First-principles data

near-interface V_Al, Si3N4 on the polar faces of Al0.25Ga0.75N (Al0.25Ga0.75N (000-1) N-face against Si3N4, interface 2, 1.4 Å into Al0.25Ga0.75N, site bonded to 4 N) was studied in HISS (remark: one site in one model; a metastable level in HSE06; includes a wider rearrangement of the stack; not converged with the cell's size; the same calculation in HSE06 missed its lab check), where its thermodynamic charge transition level ε(+1/-2) referenced to the Al0.25Ga0.75N valence band maximum equals 2.50 eV.